First-principles data

When BeHfF$_6$ (beryllium hafnium fluoride) [Cmcm] is calculated with DFT-r2SCAN (remark: without LO-TO splitting), the highest optical phonon frequency at Γ is 857 cm⁻¹.
When PbBr2O4 [Fddd] is calculated with DFT-r2SCAN (remark: without LO-TO splitting), the highest optical phonon frequency at Γ is 699 cm⁻¹.
When TiIrP (titanium iridium phosphide) [F-43m] is calculated with DFT-r2SCAN (remark: without LO-TO splitting), the highest optical phonon frequency at Γ is 292 cm⁻¹.
We ran DFT-r2SCAN on thallium(I) tricyanomethanide [R-3c] (remark: without LO-TO splitting) and found that its highest optical phonon frequency at Γ is 2268 cm⁻¹.